N_O near the a-Al2O3/a-InGa3Zn2O8 interface, a-InGa3Zn2O8 side of interface 1, d = 2.5 Å | r2SCAN (remark: one site in one model; a metastable level in HSE06; the glass itself may hold the carrier; the same calculation in HSE06 missed its lab check) | (0/-1) charge transition level above the VBM of amorphous InGa3Zn2O8: 0.79 eV
near-interface C_O plus H in an a-HfO2/a-InGa3Zn2O8 stack, a-InGa3Zn2O8 side of interface 2, d = 6.8 Å | HSE06 (remark: one site in one model; one charge is only metastable; includes a wider rearrangement of the stack; an unsure charge correction; this method missed its lab check) | (+3/+2) charge transition level above the VBM of amorphous InGa3Zn2O8: 4.07 eV